Simulation summary

the amorphous Ti0.50(Si,Ge)0.50 contact to Si0.5Ge0.5 with Ge replaced by Ga at film site 3 (neighbouring atoms 4 Ti, 2 Ge and 1 Si, sample 4) was studied in PET-MAD (a learned potential, unrelaxed), where its segregation energy from the bulk equals -0.0195 eV.

Within HSE06 + SOC, B for Si in plane 2 (site 1, with 2 Ge and 2 Si as neighbours) at a contact of amorphous Ti0.50(Si,Ge)0.50 on Si0.5Ge0.5, sample 18 is found to have a segregation energy from the bulk of -0.471 eV and a shift of the electron barrier of 0.341 eV.

Within PET-MAD (a learned potential, unrelaxed), P for Si in plane 3 (site 1, with 2 Ge and 2 Si as neighbours) at a contact of amorphous Ti0.62(Si,Ge)0.38 on Si0.5Ge0.5, sample 1 is found to have a segregation energy from the bulk of -0.105 eV.

Se-doped a-Ti0.50Si0.50/Si contact sample 14 (dopant on Si site 3, layer 1, coordination: 4 Ti + 2 Si) was studied in r²SCAN (VASP, relaxed), where its segregation energy from the bulk equals -1.52 eV, its shift of the electron barrier equals -0.0208 eV and its volume added by the dopant equals 3.44 Å³.

C for Ge in plane 1 (site 2, with 4 Ge as neighbours) at a contact of amorphous Ni0.50Ge0.50 on Ge, sample 1 was studied in r²SCAN (VASP, relaxed), where its segregation energy from the bulk equals -0.177 eV, its shift of the electron barrier equals -0.037 eV and its volume added by the dopant equals -15.4 Å³.

Sb for Si in plane 4 (site 1, with 4 Si as neighbours) at a contact of amorphous Ni0.50Si0.50 on Si, sample 1 was studied in r²SCAN (VASP, relaxed, k points: 4, spin orbit: False), where its segregation energy from the bulk equals -0.285 eV, its shift of the electron barrier equals -0.715 eV and its volume added by the dopant equals 7.17 Å³.

Sb-doped a-Ti0.62Si0.38/Si contact sample 2 (dopant on Si site 3, layer 1, coordination: 4 Ti + 3 Si) was studied in HSE06 + SOC, where its segregation energy from the bulk equals -0.604 eV and its shift of the electron barrier equals -0.249 eV.

wide sample 4 of an amorphous Ti0.50(Si,Ge)0.50 contact to Si0.5Ge0.5 with S inserted in a void within the film (site 2, next to 2 Ti, 4 Ge and 1 Si) was studied in PET-MAD (a learned potential, unrelaxed), where its segregation energy from the bulk equals 2.23 eV.

In_Si at the a-Ti0.50Si0.50/Si contact (plane 3, site 4, 4 Si neighbours, sample 19) was studied in PET-MAD (a learned potential, unrelaxed), where its segregation energy from the bulk equals -0.464 eV.

Within PET-MAD (a learned potential, unrelaxed), substitutional Sb at Si site 4 of atomic layer 1, coordinated to 2 Ti and 3 Ge atoms, at an amorphous Ti0.62(Si,Ge)0.38 contact to Si0.5Ge0.5 (sample 1) is found to have a segregation energy from the bulk of -1.17 eV.

Within PET-MAD (a learned potential, unrelaxed), the in-film S-on-Si substitution with 4 Ti and 3 Si neighbours at the a-Ti0.50Si0.50-on-Si contact (site 1, wide sample 8) is found to have a segregation energy from the bulk of -1.13 eV.

As_Si at the a-Ti0.50Si0.50/Si contact (plane 4, site 4, 4 Si neighbours, sample 14) was studied in r²SCAN (VASP, relaxed, k points: 4), where its segregation energy from the bulk equals -0.363 eV, its shift of the electron barrier equals -0.443 eV and its volume added by the dopant equals -1.65 Å³.

Within r²SCAN (VASP, relaxed, cells: 2, spin orbit: False), Sn for Si in plane 4 (site 1, with 4 Si as neighbours) at a contact of amorphous Zr0.50Si0.50 on Si, sample 2 is found to have a segregation energy from the bulk of 0.0962 eV, a shift of the electron barrier of -0.0195 eV and a volume added by the dopant of 6.56 Å³.

Within HSE06 + SOC, P for Si in plane 5 (site 1, with 4 Si as neighbours) at a contact of amorphous Co0.50Si0.50 on Si, sample 1 is found to have a segregation energy from the bulk of -0.775 eV and a shift of the electron barrier of -0.963 eV.

the amorphous Ti0.50(Si,Ge)0.50 contact to Si0.5Ge0.5 with Ge replaced by Se at film site 1 (neighbouring atoms 3 Ti, 1 Ge and 3 Si, sample 21) was studied in r²SCAN (VASP, relaxed), where its segregation energy from the bulk equals -2.16 eV, its shift of the electron barrier equals 0.0873 eV and its volume added by the dopant equals 8.57 Å³.

Within r²SCAN (VASP, relaxed), Sb_Si at the a-Co0.50Si0.50/Si contact (plane 3, site 3, 4 Si neighbours, sample 2) is found to have a segregation energy from the bulk of -0.821 eV, a shift of the electron barrier of -0.587 eV and a volume added by the dopant of 8.10 Å³.